First-principles data

With optB88-vdW on rev-vdW-DF2 geometries, we obtain for an ordered monolayer of the thiol C11H24OS (R-SH → RS* + ½ H2, R = 11-hydroxyundecyl) on bare TiN(100) (3.74 molecules per nm², 1 per cell) (remark: not checked against measurements) a per-molecule reaction energy ΔE_r (from the uncoated surface and gaseous reactant, ΔE_r < 0 favorable) of -2.56 eV. Calculations on an ordered monolayer of the carboxylic acid C13H26O2 (R-COOH → RCOO* + ½ H2, R = dodecyl) on clean W(110) (Γ = 4.04 molecules nm⁻², 2/cell) with optB88-vdW on rev-vdW-DF2 geometries (remark: not checked against measurements) yield a per-molecule reaction energy ΔE_r (from the uncoated surface and gaseous reactant, ΔE_r < 0 favorable) of -3.55 eV. Calculations on an ordered monolayer of the aminosilane C16H37NSi (O-H* + R-SiMe2(NMe2) → O-SiMe2R* + HNMe2, R = dodecyl) on α-cristobalite SiO2(101) surface with 4.9 single silanol groups per nm² (Γ = 2.45 molecules nm⁻², 2/cell) with optB88-vdW on rev-vdW-DF2 geometries (remark: not checked against measurements) yield a per-molecule reaction energy ΔE_r (from the uncoated surface and gaseous reactant, ΔE_r < 0 favorable) of -2.05 eV. With rev-vdW-DF2, we obtain for an ordered monolayer of the phosphonic acid C8H19O3P (R-PO(OH)2 → RPO3* + H2, R = octyl) on clean Au(111) (Γ = 4.58 molecules nm⁻², 1/cell) (remark: not checked against measurements; without the herringbone reconstruction) a per-molecule reaction energy ΔE_r (from the uncoated surface and gaseous reactant, ΔE_r < 0 favorable) of 0.69 eV, an area-normalised energy of reaction between the uncoated substrate and the vapour (negative when exothermic) of 3.1 eV/nm² and a WF of the uncoated surface of 5.44 eV. Calculations on an ordered monolayer of the phosphonic acid C6H7O3P (R-PO(OH)2 → RPO3H* + ½ H2, R = phenyl) on clean Ru(0001) (Γ = 3.17 molecules nm⁻², 1/cell) with optB88-vdW on rev-vdW-DF2 geometries (remark: not checked against measurements) yield a per-molecule reaction energy ΔE_r (from the uncoated surface and gaseous reactant, ΔE_r < 0 favorable) of -2.45 eV. With optB88-vdW on rev-vdW-DF2 geometries, we obtain for an ordered monolayer of the sulfonic acid C4H10O3S (R-SO3H → RSO3* + H*, R = butyl, H* on a surface anion) on clean monoclinic WO3(001) (Γ = 1.84 molecules nm⁻², 1/cell) (remark: not checked against measurements; protons moved, so the layer isn't quite the equation's product) a per-molecule reaction energy ΔE_r (from the uncoated surface and gaseous reactant, ΔE_r < 0 favorable) of -1.93 eV. With optB88-vdW on rev-vdW-DF2 geometries, we obtain for an ordered monolayer of the thiol C12H26S (R-SH → RS* + H*, R = dodecyl, H* on a surface anion) on bare (0001)-oriented α-Al2O3 substrate (Γ = 3.41 molecules nm⁻², 2/cell) (remark: not checked against measurements) a per-molecule reaction energy ΔE_r (from the uncoated surface and gaseous reactant, ΔE_r < 0 favorable) of -2.81 eV. With r²SCAN+rVV10 on rev-vdW-DF2 geometries, we obtain for an ordered monolayer of the thiol C8H18S (R-SH → RS* + ½ H2, R = octyl) on bare Mo(110) (3.58 molecules per nm², 1 per cell) (remark: not checked against measurements) a per-molecule reaction energy ΔE_r (from the uncoated surface and gaseous reactant, ΔE_r < 0 favorable) of -3.30 eV and a WF of the uncoated surface of 4.76 eV. Calculations on an ordered monolayer of the phosphonic acid C11H23O3P (R-PO(OH)2 → RPO3H* + H*, R = undec-10-enyl, H* on a surface anion) on pristine (111) face of Cu2O (Γ = 3.23 molecules nm⁻², 1/cell) with rev-vdW-DF2 (remark: not checked against measurements; a non-stoichiometric surface may be more stable; includes a rearrangement of the surface) yield a per-molecule reaction energy ΔE_r (from the uncoated surface and gaseous reactant, ΔE_r < 0 favorable) of -2.95 eV and an area-normalised energy of reaction between the uncoated substrate and the vapour (negative when exothermic) of -9.5 eV/nm². Calculations on an ordered monolayer of the alkene C8H8 (Si-H* + R-CH=CH2 → Si-CH2CH2R*, R = phenyl) on H–Si(111) (one H on each surface Si) (Γ = 3.13 molecules nm⁻², 2/cell) with rev-vdW-DF2 (remark: not checked against measurements) yield a per-molecule reaction energy ΔE_r (from the uncoated surface and gaseous reactant, ΔE_r < 0 favorable) of -1.57 eV and an area-normalised energy of reaction between the uncoated substrate and the vapour (negative when exothermic) of -4.9 eV/nm². Calculations on an ordered monolayer of the phosphonic acid C8H19O3P (R-PO(OH)2 → RPO3* + H2, R = octyl) on clean Cu(111) (Γ = 3.64 molecules nm⁻², 1/cell) with BEEF-vdW on rev-vdW-DF2 geometries (remark: not checked against measurements) yield a per-molecule reaction energy ΔE_r (from the uncoated surface and gaseous reactant, ΔE_r < 0 favorable) of -0.36 eV and a WF of the uncoated surface of 4.99 eV. With BEEF-vdW on rev-vdW-DF2 geometries, we obtain for an ordered monolayer of the amine C10H6F17N (R-NH2 → RNH2*, R = 1H,1H,2H,2H-perfluorodecyl) on clean monoclinic HfO2(001) (Γ = 1.9 molecules nm⁻², 1/cell) (remark: not checked against measurements) a per-molecule reaction energy ΔE_r (from the uncoated surface and gaseous reactant, ΔE_r < 0 favorable) of -1.94 eV. Calculations on an ordered monolayer of the carboxylic acid C12H24O2 (R-COOH → RCOO* + ½ H2, R = undecyl) on clean Co(0001) (Γ = 3.81 molecules nm⁻², 1/cell) with optB88-vdW on rev-vdW-DF2 geometries (remark: not checked against measurements) yield a per-molecule reaction energy ΔE_r (from the uncoated surface and gaseous reactant, ΔE_r < 0 favorable) of -2.32 eV. Calculations on an ordered monolayer of the alcohol C4H10O (R-OH → RO* + H*, R = butyl, H* on a surface anion) on bare anatase TiO2(101) (2.58 molecules per nm², 1 per cell) with rev-vdW-DF2 (remark: not checked against measurements; protons moved, so the layer isn't quite the equation's product) yield a per-molecule reaction energy ΔE_r (from the uncoated surface and gaseous reactant, ΔE_r < 0 favorable) of -1.23 eV and an area-normalised energy of reaction between the uncoated substrate and the vapour (negative when exothermic) of -3.2 eV/nm². With BEEF-vdW on rev-vdW-DF2 geometries, we obtain for an ordered monolayer of the thiol C18H38S (R-SH → RS* + ½ H2, R = octadecyl) on clean Rh(111) (Γ = 4.6 molecules nm⁻², 2/cell) (remark: not checked against measurements) a per-molecule reaction energy ΔE_r (from the uncoated surface and gaseous reactant, ΔE_r < 0 favorable) of -2.69 eV and a WF of the uncoated surface of 5.36 eV. With BEEF-vdW on rev-vdW-DF2 geometries, we obtain for an ordered monolayer of the phosphonic acid C10H6F17O3P (R-PO(OH)2 → RPO3H* + ½ H2, R = 1H,1H,2H,2H-perfluorodecyl) on clean Ag(111) (Γ = 2.32 molecules nm⁻², 1/cell) (remark: not checked against measurements) a per-molecule reaction energy ΔE_r (from the uncoated surface and gaseous reactant, ΔE_r < 0 favorable) of -1.52 eV and a WF of the uncoated surface of 4.65 eV.